Compound  Case  Theory  Effective coordination number of N  Average bond distance of N to its bonded neighbors [Å]
wurtzite AlN co-doped with Sr (25% of cation sites) and Hf (25% of cation sites)  0 GPa, Al24Sr12Hf12N48 quasirandom supercell, single configuration  r2SCAN+rVV10  3.0  1.961
wurtzite AlN co-doped with Sr (8.33% of cation sites) and Ge (8.33% of cation sites)  0 GPa, Al40Sr4Ge4N48 quasirandom supercell, single configuration  r2SCAN+rVV10  3.7  1.901
zinc blende AlN with Mg on 12.5% of the cation sites and Si on 12.5% of the cation sites  stress-free, one quasi-random Al36Mg6Si6N48 cell  r2SCAN+rVV10  3.8  1.877
wurtzite GaN co-doped with Zn (12.5% of cation sites) and Hf (12.5% of cation sites)  0 GPa, Ga36Zn6Hf6N48 quasirandom supercell, single configuration  r2SCAN+rVV10  3.9  1.970